Calculated properties

- Th₂Mn₂Ge₂C (C2/m): r2SCAN mean Bader basin volume (Th) 22.5 Å³, mean Bader basin volume (Mn) 13.1 Å³, mean Bader basin volume (Ge) 23.7 Å³, mean Bader basin volume (C) 14.2 Å³
- La₃Ni₂Rh₂Ge₄ (Immm): r2SCAN mean Bader basin volume (La) 21.4 Å³, mean Bader basin volume (Ni) 14.5 Å³, mean Bader basin volume (Rh) 23.3 Å³, mean Bader basin volume (Ge) 19.9 Å³
- Ca₂In₅Sn₅ (P1̄): r2SCAN mean Bader basin volume (Ca) 15.7 Å³, mean Bader basin volume (In) 27.5 Å³, mean Bader basin volume (Sn) 32.3 Å³
- Cs₂Na₃InO₄ (P2₁/c): r2SCAN mean Bader basin volume (Cs) 34.1 Å³, mean Bader basin volume (Na) 8.6 Å³, mean Bader basin volume (In) 15.7 Å³, mean Bader basin volume (O) 19.5 Å³
- Au₅Al (Cmmm): r2SCAN mean Bader basin volume (Au) 18.9 Å³, mean Bader basin volume (Al) 7.8 Å³
- τ-Zr₂Ni₂₁B₆: r2SCAN mean Bader basin volume (Zr) 12.1 Å³, mean Bader basin volume (Ni) 10.6 Å³, mean Bader basin volume (B) 7.2 Å³
- Ti₅Ni₂Ge (I4/mcm): r2SCAN mean Bader basin volume (Ti) 12.0 Å³, mean Bader basin volume (Ni) 18.4 Å³, mean Bader basin volume (Ge) 24.1 Å³
- Mg₂ZnAl (Cm): r2SCAN mean Bader basin volume (Mg) 7.2 Å³, mean Bader basin volume (Zn) 28.8 Å³, mean Bader basin volume (Al) 30.8 Å³
- Rb₂TcI₄Br₂ (C2/m): r²SCAN+rVV10 mean Bader basin volume (Rb) 29.0 Å³, mean Bader basin volume (Tc) 15.2 Å³, mean Bader basin volume (I) 46.1 Å³, mean Bader basin volume (Br) 36.4 Å³
- CuAg4S2 (R-3m): r2SCAN mean Bader basin volume (Cu) 11.4 Å³, mean Bader basin volume (Ag) 18.0 Å³, mean Bader basin volume (S) 22.2 Å³
- Ir5PdAl6 (Cmmm): r2SCAN mean Bader basin volume (Ir) 23.5 Å³, mean Bader basin volume (Pd) 18.9 Å³, mean Bader basin volume (Al) 4.4 Å³
- Rb₄AsH (C2/c): r²SCAN+rVV10 mean Bader basin volume (Rb) 37.7 Å³, mean Bader basin volume (As) 68.6 Å³, mean Bader basin volume (H) 25.2 Å³
- NbPt₈Al₂ (C2/m): r2SCAN mean Bader basin volume (Nb) 11.6 Å³, mean Bader basin volume (Pt) 18.2 Å³, mean Bader basin volume (Al) 4.8 Å³
- BaPt2Cu3 (P6/mmm): r2SCAN mean Bader basin volume (Ba) 23.3 Å³, mean Bader basin volume (Pt) 20.8 Å³, mean Bader basin volume (Cu) 14.1 Å³
- Ba₂CdBr₆ (P2₁/c): r²SCAN+rVV10 mean Bader basin volume (Ba) 26.9 Å³, mean Bader basin volume (Cd) 16.7 Å³, mean Bader basin volume (Br) 37.2 Å³
- Sr₄Pt₃Ag (Pmm2): r2SCAN mean Bader basin volume (Sr) 20.2 Å³, mean Bader basin volume (Pt) 35.2 Å³, mean Bader basin volume (Ag) 32.6 Å³